Within HSE06, a (001) film of HfIn2 (about 13 Å thick, with Al for the outermost In) is found to have a calculated band gap E_g of 0.00 eV.